Simulation summary

According to GGA-PBE, NaYZr2O6 (Amm2, #38) (remark: without LO-TO splitting) has a maximum zone-center phonon frequency (no LO-TO splitting) of 757 cm^-1. According to PET-MAD-S 1.6 (machine-learned potential), TaNbMo2 (P2/m) (remark: without LO-TO splitting) has a maximum zone-center phonon frequency (no LO-TO splitting) of 202 cm^-1.